Simulation summary

wurtzite-type ZnO with magnesium substituted on 50% of the cation sites, (0001)-oriented film at -1% epitaxial strain, biaxial, one Zn₂₄Mg₂₄O₄₈ special quasirandom structure, uniform switching through the hexagonal layered (h-BN-type) phase by r2SCAN+rVV10 → spontaneous polarization Ps (half the switched charge along c) 85.3 μC/cm2, average displacement of the anions with respect to the cations 1.247 Å, Z* of an anion averaged over its travel -1.98 e
reaction Rh(acac)* → Rh* + acac* on Al/Rh-terminated RhAl(110), acac: acetylacetonate by harmonic transition-state theory on r2SCAN+rVV10//rev-vdW-DF2 (remark: the same calculation in rev-vdW-DF2 missed its lab check on barriers; an earlier saddle may be higher) → log10 of the forward rate coefficient in s⁻¹ at 200 °C 0.8, log10 of the forward rate coefficient in s⁻¹ at 300 °C 3.1, log10 of the forward rate coefficient in s⁻¹ at 400 °C 4.7, log10 of the backward rate constant in site⁻¹ s⁻¹ at 300 °C and unit coverages 6.7
polar o-phase (Pca21) Hf₀.₅Zr₀.₅O₂ (001) film with 6 layers of metal ions and vacuum on both sides, polar axis: c, ordering: alternate Hf and Zr planes, adsorbates per 26 Å²: 1 OH⁻ on positive face, 1 H⁺ on negative face by r2SCAN+rVV10 (remark: not checked against measurements) → specific surface energy (mean of both faces, relative to the crystal and free H2O at 0 K) 1.47 J m-2, energy measured from the monoclinic (P21/c) bulk and a reservoir of free H₂O at 0 K 444.2 meV per cation, energy of the parent bulk crystal relative to the bulk monoclinic (P21/c) phase 39.3 meV per cation
Cu(111) (clean surface), AlCl3 adsorbed on a full inhibitor layer of butanethiol (bound by BuSH → C4H9S* + ½ H2; 6.1 per nm²), less one molecule per cell,, 1.48 nm² supercell, gas pressure 10 Pa by transition-state theory on optB88-vdW//r2SCAN+rVV10 (remark: not checked against measurements; the adsorbed precursor has a lower state, perhaps behind a barrier; with estimated vibrations) → log10(equilibrium coverage) of the molecularly adsorbed species at 250 °C, as a fraction of sites and with reactions neglected -6.6